Computed values

Within DFT-r2SCAN, an O vacancy near the interface of orthorhombic HfO2(100) on amorphous SiO2 (3.0 Å into the orthorhombic HfO2 from interface 2, at a site bonded to 4 Hf, Fermi level at the VBM of orthorhombic HfO2, against O2 molecules) (remark: one site in one model; the defect moves or rebonds away from this site; a nearby site is lower; a lower state of another sort isn't counted; not checked against measurements) is found to have a ΔE$_{f}$, charge state +2 of 0.13 eV.